ordered Cd0.5Zn0.5SnSb2 (I-4), -2% axial strain in the [100] direction / PBE / strain energy Es 1.465 meV atom⁻¹ / uniaxial stress σ (positive in tension) -0.664 GPa
Li2TaNbS6 (R-3), -0.5% uniaxial strain along [0001] / SevenNet-0 (machine-learned potential) / strain energy Es 0.144 meV atom⁻¹ / uniaxial stress σ (positive in tension) -0.483 GPa